Calculated properties

bare Cu(111) substrate, ordered monolayer of the sulfonic acid C10H5F17O3S (R-SO3H → RSO3* + ½ H2, R = 1H,1H,2H,2H-perfluorodecyl), 3.64 molecules per nm², 2 per cell by r2SCAN+rVV10 on rev-vdW-DF2 geometries (remark: this kind of calculation missed its lab check; such changes were mostly too negative) → work function shift ΔΦ on coating 0.83 eV